Simulation summary

NaCu3S2 (R-3m, rhombohedral) | r2SCAN+rVV10 | E_f -0.45 eV per atom
NaNi3O6 (C2/m, monoclinic) | r2SCAN+U | E_f -1.04 eV per atom
Ge4Se (Immm, orthorhombic) | r2SCAN | E_f -0.07 eV per atom
CsBa4SrTa3Nb3O18 (Pmm2) | r2SCAN | E_f -3.07 eV per atom
Hg2As3P (P212121, orthorhombic) | r2SCAN | E_f 0.03 eV per atom
AgGaSnSiP4 (I-4) | r2SCAN | E_f -0.19 eV per atom
SnSb2 (P6/mmm, hexagonal) | r2SCAN+rVV10 | E_f 0.15 eV per atom
CaBeGe (P63/mmc) | r2SCAN | E_f -0.49 eV per atom
NdCuO3 (Pnma, orthorhombic) | r2SCAN+U | E_f -2.21 eV per atom
orthorhombic inverse perovskite Ca3SiO (Pnma, orthorhombic) | HSE06 | E_f -1.50 eV per atom
Co3RhO6 (R3, rhombohedral) | r2SCAN | E_f -1.20 eV per atom
SrCaSn2O6 (Pmc21, orthorhombic) | HSE06 | E_f -2.28 eV per atom
Ba2YSb3Te8 (P21/m, monoclinic) | r2SCAN+rVV10 | E_f -0.97 eV per atom
Na2N (P4/nmm, tetragonal) | rev-vdW-DF2 | E_f -0.06 eV per atom
Nb2CoB2 (P4/mbm, tetragonal) | r2SCAN | E_f -0.66 eV per atom
Mo4Zn5Ga5 (Cmmm, orthorhombic) | r2SCAN | E_f -0.09 eV per atom
YZr4N4 (I4/m, tetragonal) | r2SCAN+rVV10 | E_f -1.81 eV per atom
LiBe2AlS4 (P21/c) | r2SCAN | E_f -1.29 eV per atom
CsBaSb (P-43m) | r2SCAN | E_f -0.92 eV per atom
GaAl3O6 (Cm) | HSE06 | E_f -2.84 eV per atom
Cu5ZnPt2O8 (Immm, orthorhombic) | r2SCANh | E_f -0.85 eV per atom
Y3Te2Se2 (C2/m, monoclinic) | r2SCAN+rVV10 | E_f -1.93 eV per atom
CoPtP3S (P21, monoclinic), spin-restricted | r2SCAN | E_f -0.63 eV per atom
YZrRu (Pnma) | PBEsol | E_f -0.36 eV per atom